Calculated properties

Task: estimate the r2SCAN result for an O atom (bonded to 1 In, 1 Ga and 1 Zn; 2.90 Å from the defect) at an O vacancy holding one H (charge +1; as H on metal; the missing O was bonded to 2 In and 1 Zn; nearest metals Zn at 1.8 Å, In at 2.1 Å, In at 2.1 Å, Ga at 3.3 Å and Zn at 3.5 Å) in a-InGaZnO₄ (cooling rate 3 K/ps) (remark: not checked against measurements; a learned potential made the glass; without the cell's charged background, about 0.2 eV higher per unit of positive charge; with the core hole its sign may differ).
Answer: initial-state O 1s binding-energy shift (relative to its element's mean in the defect-free film) 0.35 eV and initial-state O 1s binding-energy shift (relative to the same atom without the defect) 0.34 eV